DFT results

Calculations on the (112̄0) face of ordered AlAs₀.₅Sb₀.₅ (P3m1) (8.4 Å film) with PBEsol yield an E_vac − E_VBM of 5.17 eV.